Calculated properties

DFT-PBEsol run on MgCd2S2Se (space group P3m1, No. 156), -0.8% (11-20) biaxial strain finished: unit-cell edge length a = 4.128 Å, lattice parameter c = 10.05 Å, ρ = 4.357 g/cc, mean nearest-neighbour distance = 2.497 Å, shortest Cd–neighbor distance in the first coordination shell = 2.516 Å, maximum first-shell Cd–neighbour separation r_max = 2.623 Å